First-principles data

Formula & Space group & Case & Method & Remark & Result \\
\hline
rutile SnO2 & - & defect pair of a vacant O site and a substitutional Sb impurity at the Sn site, lowest formation energy configuration for each q & DFT-HSE06 & not checked against measurements & change in formation energy at a hydrostatic volume change of -1.5% (charge +1, Fermi level at the valence band top) 11 meV; change in formation energy at a hydrostatic volume change of +1.5% (charge +1, Fermi level at the valence band top) -35 meV; change in formation energy at -2% biaxial strain in the (001) plane (charge +1, Fermi level at the valence band top) 21 meV; change in formation energy at +2% biaxial strain in the (001) plane (charge +1, Fermi level at the valence band top) -150 meV; change in formation energy at -1% strain under uniaxial stress along [100] (charge +1, Fermi level at the valence band top) 5 meV; change in formation energy at +1% strain under uniaxial stress along [100] (charge +1, Fermi level at the valence band top) -14 meV \\
cubic MgO & Fm-3m & defect pair of a substitutional Ga impurity at the Mg site and a substitutional F impurity at the O site, lowest formation energy configuration for each q & DFT-HSE06 & not checked against measurements & change in formation energy at a hydrostatic volume change of -1.5% (charge 0) 195 meV; change in formation energy at a hydrostatic volume change of +1.5% (charge 0) -192 meV; change in formation energy at -2% biaxial strain in the (001) plane in the most favourable orientation (charge 0) 329 meV; change in formation energy at +2% biaxial strain in the (001) plane in the most favourable orientation (charge 0) -359 meV; change in formation energy at -1% strain under uniaxial stress along [110] in the most favourable orientation (charge 0) 81 meV; change in formation energy at +1% strain under uniaxial stress along [110] in the most favourable orientation (charge 0) -87 meV \\
3C-SiC & F-43m & Au on Si's site, in its lowest form at each charge & DFT-HSE06 & the spin is unsure; not checked against measurements & change in formation energy at a hydrostatic volume change of -1.5% (charge 0) 189 meV; change in formation energy at a hydrostatic volume change of +1.5% (charge 0) -184 meV; change in formation energy at -2% biaxial strain in the (001) plane in the most favourable orientation (charge 0) 322 meV; change in formation energy at +2% biaxial strain in the (001) plane in the most favourable orientation (charge 0) -336 meV; change in formation energy at -1% strain under uniaxial stress along [110] in the most favourable orientation (charge 0) 85 meV; change in formation energy at +1% strain under uniaxial stress along [110] in the most favourable orientation (charge 0) -89 meV \\
monoclinic ZrO2 & - & defect pair of a substitutional Sc impurity at the Zr site and a substitutional N impurity at the O site, lowest formation energy configuration for each q & DFT-HSE06 & the pair may not be bound; not checked against measurements & change in formation energy at a hydrostatic volume change of -1.5% (charge -2, Fermi level at the valence band top) 76 meV; change in formation energy at a hydrostatic volume change of +1.5% (charge -2, Fermi level at the valence band top) -38 meV; change in formation energy at -2% biaxial strain in the (001) plane (charge -2, Fermi level at the valence band top) 309 meV; change in formation energy at +2% biaxial strain in the (001) plane (charge -2, Fermi level at the valence band top) -182 meV; change in formation energy at -1% strain under uniaxial stress along [100] (charge -2, Fermi level at the valence band top) 95 meV; change in formation energy at +1% strain under uniaxial stress along [100] (charge -2, Fermi level at the valence band top) -89 meV \\
wurtzite GaN & - & defect pair of a vacant Ga site and a substitutional F impurity at the N site, lowest formation energy configuration for each q & DFT-HSE06 & not checked against measurements & change in formation energy at a hydrostatic volume change of -1.5% (charge 0) 83 meV; change in formation energy at a hydrostatic volume change of +1.5% (charge 0) -100 meV; change in formation energy at -2% biaxial strain in the (001) plane (charge 0) 103 meV; change in formation energy at +2% biaxial strain in the (001) plane (charge 0) -260 meV; change in formation energy at -1% strain under uniaxial stress along [100] in the most favourable orientation (charge 0) 6 meV; change in formation energy at +1% strain under uniaxial stress along [100] in the most favourable orientation (charge 0) -49 meV \\
zinc-blende GaAs & F-43m & defect pair of a substitutional Te impurity at the As site and Ga on the As site, lowest formation energy configuration for each q & DFT-HSE06 & - & change in formation energy at a hydrostatic volume change of -1.5% (charge -1, Fermi level at the valence band top) 124 meV; change in formation energy at a hydrostatic volume change of +1.5% (charge -1, Fermi level at the valence band top) -124 meV; change in formation energy at -2% biaxial strain in the (001) plane in the most favourable orientation (charge -1, Fermi level at the valence band top) 94 meV; change in formation energy at +2% biaxial strain in the (001) plane in the most favourable orientation (charge -1, Fermi level at the valence band top) -340 meV; change in formation energy at -1% strain under uniaxial stress along [110] in the most favourable orientation (charge -1, Fermi level at the valence band top) -17 meV; change in formation energy at +1% strain under uniaxial stress along [110] in the most favourable orientation (charge -1, Fermi level at the valence band top) -82 meV \\
bixbyite In2O3 & Ia-3 & defect pair of a substitutional Sn impurity at the In site and a substitutional Mg impurity at the In site, lowest formation energy configuration for each q & DFT-HSE06 & not checked against measurements & change in formation energy at a hydrostatic volume change of -1.5% (charge 0) -109 meV; change in formation energy at a hydrostatic volume change of +1.5% (charge 0) 100 meV; change in formation energy at -2% biaxial strain in the (001) plane in the most favourable orientation (charge 0) -148 meV; change in formation energy at +2% biaxial strain in the (001) plane in the most favourable orientation (charge 0) 134 meV; change in formation energy at -1% strain under uniaxial stress along [110] in the most favourable orientation (charge 0) -40 meV; change in formation energy at +1% strain under uniaxial stress along [110] in the most favourable orientation (charge 0) 9 meV \\
baddeleyite-type HfO2 & - & defect pair of a substitutional Zr impurity at the Hf site and a substitutional F impurity at the O site, lowest formation energy configuration for each q & DFT-HSE06 & the supercell may bias an open shell's anisotropy; not checked against measurements & change in formation energy at a hydrostatic volume change of -1.5% (charge 0) 60 meV; change in formation energy at a hydrostatic volume change of +1.5% (charge 0) -57 meV; change in formation energy at -2% biaxial strain in the (001) plane (charge 0) 47 meV; change in formation energy at +2% biaxial strain in the (001) plane (charge 0) -85 meV; change in formation energy at -1% strain under uniaxial stress along [100] (charge 0) 30 meV; change in formation energy at +1% strain under uniaxial stress along [100] (charge 0) -33 meV \\
β-Ga2O3 & - & defect pair of a substitutional Hf impurity at the Ga site and a substitutional Fe impurity at the Ga site, lowest formation energy configuration for each q & DFT-HSE06 & the supercell may bias an open shell's anisotropy; not checked against measurements & change in formation energy at a hydrostatic volume change of -1.5% (charge +1, Fermi level at the valence band top) 166 meV; change in formation energy at a hydrostatic volume change of +1.5% (charge +1, Fermi level at the valence band top) -162 meV; change in formation energy at -2% biaxial strain in the (001) plane (charge +1, Fermi level at the valence band top) 299 meV; change in formation energy at +2% biaxial strain in the (001) plane (charge +1, Fermi level at the valence band top) -206 meV; change in formation energy at -1% strain under uniaxial stress along [100] (charge +1, Fermi level at the valence band top) 31 meV; change in formation energy at +1% strain under uniaxial stress along [100] (charge +1, Fermi level at the valence band top) -28 meV \\